DFT results

[DFT (PBEsol)] BaAlBO3F2 (space group P-62c), La substituting for Ba, 1 in 6: cell length a = 4.867 Å, c-axis length = 9.298 Å, average of the 12 shortest interatomic distances from the doping site = 2.807 Å, volumetric strain based on volume per atom = -0.853 %
[mBJ] BaSrZrSnO6 (space group Pmmm) (remark: doubtful): mh* (harmonic average over directions) = 1.411 mₑ